formula, space group, case, theory, remark, N(E) within ~0.4 eV of E_F [states/eV per atom], near-E_F spin polarization [%], total spin moment m_s of the cell [μB], maximum local spin moment [μB]
trigonal Zr2TiSe6, P-3m1, "Zr-site vanadium, site fraction 1/8", rVV10, "doubtful: the moment doesn't fit the electron count, so bands are partly filled on this k-mesh", 0.352, 24.81, 1.213, 1.325